DFT results

r²SCAN predicts that La₄Zn₂N (C2/m, No. 12) has a formation energy of -0.61 eV/atom.
r²SCAN gives FeNi₃Rh (P1, No. 1) a formation energy of -0.06 eV/atom.